HSE06 ΔSCF on r²SCAN+rVV10 geometries run on Si(100)-(2×1) with the dangling bond of every dimer atom saturated by one Cl, O atom (in CH2O2; bonded to H and C) of reacted HCOOH (inserted into a surface Si-Si bond), coverage 0.85 per nm² (remark: other products may be lower) finished: core-level O 1s binding energy (from the vacuum level of the adsorbate-free surface, calibrated to one measured line) = 538.52 eV
HSE06 ΔSCF on r²SCAN+rVV10 geometries run on amorphous InGaZnO4 with 6.9 OH per nm², surface O atom (bonded to H, and to Zr of the adsorbate; accepting an H bond from O, donating an H bond to O; 1.5 Å below the adsorbate-free surface's top heavy atom) beside the adsorbed product of the step O-Zr(NEtMe)3* + H2O → O-Zr(NEtMe)2(OH)* + HNEtMe (earlier: Zr(NEtMe)4 binds at O-H and loses NEtMe as HNEtMe), coverage 0.86 per nm² (remark: its lab check passed, but had no case like this; one small patch, and a learned potential made the glass; the surface is metastable, as it has a lower form; the product may have lower forms) finished: core-level O 1s binding energy (from the vacuum level of the adsorbate-free surface, calibrated to one measured line) = 535.55 eV, core-level O 1s binding-energy shift (relative to the substrate's own line) = 1.01 eV
HSE06 ΔSCF on r²SCAN+rVV10 geometries run on (-111)-oriented monoclinic ZrO2 after surface hydroxylation (4.5 × 10¹⁴ OH/cm² in bridging sites), surface O atom (bonded to Zr, and to Zr of the adsorbate; 0.6 Å above the adsorbate-free surface's top heavy atom) beside the adsorbed product of the step (O)2Zr(NMe2)2* + H2O → (O)2Zr(NMe2)(OH)* + HNMe2 (earlier: Zr(NMe2)4 binds at O-H and loses NMe2 as HNMe2, then the grafted group loses NMe2 as HNMe2 to another O-H), coverage 0.75 per nm² (remark: its lab check passed, but had no case like this; the product may have lower forms) finished: core-level O 1s binding energy (from the vacuum level of the adsorbate-free surface, calibrated to one measured line) = 533.75 eV, core-level O 1s binding-energy shift (relative to the substrate's own line) = -0.88 eV
PBEsol ΔSCF on r²SCAN+rVV10 geometries run on α-quartz SiO2(0001) with a geminal silanol density of 9.7 nm⁻², surface O atom (bonded to Si, and to Si of the adsorbate; accepting an H bond from O; 0.1 Å above the adsorbate-free surface's top heavy atom) beside the adsorbed product of the step O-H* + SiMe3(NMe2) → O-SiMe3* + HNMe2, coverage 0.70 per nm² (remark: its lab check passed, but had no case like this; the product may have lower forms) finished: core-level O 1s binding energy (from the vacuum level of the adsorbate-free surface, calibrated to one measured line) = 537.68 eV, core-level O 1s binding-energy shift (relative to the substrate's own line) = -0.29 eV
PBEsol ΔSCF on r²SCAN geometries run on W(110)/monoclinic HfO2(010)/W(110) with an excess of 5.6 O atoms nm⁻², O atom (bonded to 4 Hf at 2.06 to 2.57 Å; 4.3 Å into the monoclinic HfO2(010) from the electrode's outer plane) in a stack (remark: atoms' shifts narrowly missed their lab check; one small model of the interface; the oxide's binding energies are probably too high) finished: core-level O 1s binding energy (from the Fermi level, calibrated to one measured line) = 531.20 eV
r²SCAN ΔSCF on r²SCAN+rVV10 geometries run on clean Ru(0001), O atom (in ClMoO; bonded to Mo, and to Ru of the surface) of reacted MoOCl4 (split into ClMoO (on Ru) and 3 × Cl (on Ru)), coverage 0.99 per nm² (remark: its lab check passed, but had no case like this; other products may be lower) finished: core-level O 1s binding energy (from the Fermi level, calibrated to one measured line) = 529.77 eV
HSE06 ΔSCF on r²SCAN+rVV10 geometries run on hydroxylated monoclinic HfO2(-111) surface (2.3 terminal OH/nm², 2.3 bridging OH/nm²), surface O atom (bonded to H and Hf, and to Al of the adsorbate; donating an H bond to O; level with the adsorbate-free surface's top heavy atom) beside intact adsorbed AlMe2Cl, coverage 0.76 per nm² (remark: its lab check passed, but had no case like this) finished: core-level O 1s binding energy (from the vacuum level of the adsorbate-free surface, calibrated to one measured line) = 536.79 eV, core-level O 1s binding-energy shift (relative to the substrate's own line) = 1.60 eV
HSE06 ΔSCF on r²SCAN+rVV10 geometries run on bare MgO(100), surface O atom (bonded to 4 Mg, and to Hf of the adsorbate; 0.5 Å above the adsorbate-free surface's top heavy atom) beside intact adsorbed HfCl4, coverage 0.71 per nm² (remark: its lab check passed, but had no case like this; a bond of the surface opens) finished: core-level O 1s binding energy (from the vacuum level of the adsorbate-free surface, calibrated to one measured line) = 535.61 eV, core-level O 1s binding-energy shift (relative to the substrate's own line) = 1.91 eV
HSE06 ΔSCF on r²SCAN+rVV10 geometries run on α-Al2O3 (0001) (hydroxylated, bridging OH: 15.3 nm⁻²), surface O atom (bonded to 2 Al, and to Si of the adsorbate; 0.1 Å above the adsorbate-free surface's top heavy atom) beside the adsorbed product of the step O-H* + SiH2I2 → O-SiH2I* + HI, coverage 0.73 per nm² (remark: its lab check passed, but had no case like this; the product may have lower forms) finished: core-level O 1s binding energy (from the vacuum level of the adsorbate-free surface, calibrated to one measured line) = 535.24 eV, core-level O 1s binding-energy shift (relative to the substrate's own line) = 1.09 eV
PBEsol ΔSCF on r²SCAN+rVV10 geometries run on Si0.5Ge0.5(100) passivated with OH on the Si end and H on the Ge end of every dimer, switching sides from one dimer to the next in the row, O atom (in O2; bonded to O, and to Si of the surface; one of 2 alike) of reacted O2 (inserted into a surface Si-Si bond), coverage 0.82 per nm² (remark: one random arrangement of the alloy; other products may be lower; less sure, as electrons probably drifted into a level that the hole pulls down) finished: core-level O 1s binding energy (from the vacuum level of the adsorbate-free surface, calibrated to one measured line) = 536.04 eV
r²SCAN ΔSCF on r²SCAN+rVV10 geometries run on O-covered Mo(110) (0.50 ML, threefold sites, 2×1), O atom (in C6H15O3Si; bonded to C and Si; one of 2 alike) of reacted Si(OEt)4 (split into C6H15O3Si (on Mo and O) and C2H5O (on Mo)), coverage 0.89 per nm² (remark: its lab check passed, but had no case like this; other products may be lower; the hole is probably overscreened in this small cell) finished: core-level O 1s binding energy (from the Fermi level, calibrated to one measured line) = 532.56 eV
PBEsol ΔSCF on r²SCAN+rVV10 geometries run on a-Ta2O5 (4.7 OH/nm²), surface O atom (bonded to Ta, and to Al of the adsorbate; 1.2 Å below the adsorbate-free surface's top heavy atom) beside the adsorbed product of the step O-H* + AlMe3 → O-AlMe2* + CH4, coverage 0.79 per nm² (remark: its lab check passed, but had no case like this; one small patch, and a learned potential made the glass; the surface is metastable, as it has a lower form; the product may have lower forms) finished: core-level O 1s binding energy (from the vacuum level of the adsorbate-free surface, calibrated to one measured line) = 534.71 eV, core-level O 1s binding-energy shift (relative to the substrate's own line) = -0.63 eV
r²SCAN ΔSCF on r²SCAN+rVV10 geometries run on clean Ir(111), O atom (bonded to H and C) of intact adsorbed acetic acid, coverage 0.98 per nm² finished: core-level O 1s binding energy (from the Fermi level, calibrated to one measured line) = 533.11 eV
r²SCAN ΔSCF run on a-HfO2 and a-SiO2 between two TiN(001) electrodes (+1.7 O/nm²), O atom (bonded to 4 Hf at 2.09 to 2.58 Å; 2.4 Å from the defect's centre; 4.0 Å into the amorphous HfO2 from the electrode's outer plane) at an O vacancy (4.5 Å into the amorphous HfO2 from the electrode's outer plane) in a stack (remark: atoms' shifts narrowly missed their lab check; one small model of the interface; a lower structure may be missing; the oxide's binding energies are probably too high) finished: core-level O 1s binding energy (from the Fermi level, calibrated to one measured line) = 531.28 eV
PBEsol ΔSCF on r²SCAN+rVV10 geometries run on gaseous acetic acid (AcOH), O atom (bonded to C), isolated molecule finished: core-level O 1s binding energy (from the vacuum level, calibrated to one measured line) = 538.26 eV, core-level O 1s binding-energy shift (relative to O bonded to 2 H in gaseous H2O) = -1.64 eV
PBEsol ΔSCF on r²SCAN+rVV10 geometries run on bare rutile GeO2(110), surface O atom (bonded to 2 Ge; level with the surface's top heavy atom; one of 6 alike) (remark: its lab check passed, but had no case like this) finished: core-level O 1s binding energy (from the vacuum level, calibrated to one measured line) = 536.58 eV, core-level O 1s binding-energy shift (relative to the substrate's own line) = -1.35 eV